Simulation summary

At the r²SCAN+rVV10 level, a short-circuited Mo(110)/Hf0.5Zr0.5O2(001)/Mo(110) capacitor with a polar Pca2_1 film (8 cation planes thick, ordered alloy, bcc Mo strained to fit the film, abrupt single-domain model, polarization counted from cubic fluorite, with W in place of all the outermost cations and 1 O added for each outermost cation at its top interface, polarized toward the top interface, at the interface that the polarization points away from) (remark: not checked against measurements) shows a 2D density of Hf(film)···Mo(electrode) close contacts of 12.6 per nm², a d_min(Hf_film–Mo_electrode) of 2.94 Å and an average Hf(film)–Mo(electrode) contact distance of 3.41 Å.